compound & space group & method & result \\
\hline
KNaPtO2 & P21/m, no. 11 & DFT-r2SCAN & V/N 15 Å³ per atom \\
Ba3GaN3HF & Pnma, no. 62 & DFT-r2SCAN & magnetic moment per atom 0.0 Bohr magnetons per atom \\